Computed values

A lithium–gallium defect pair (Li(Al)–Ga(Al)) in wurtzite aluminum nitride (charge 0, spin 1, about Cs symmetry, nucleus: Al with 4 N at 1.87 to 1.92 Å, 1.92 Å from the atom with the most spin) was studied in PBEsol on HSE06 geometries (remark: the isotropic part lacks core polarization), where its ²⁷Al isotropic hyperfine coupling constant equals -9.09 MHz and its b(²⁷Al) = (A∥ − A_iso)/2 equals 0.52 MHz.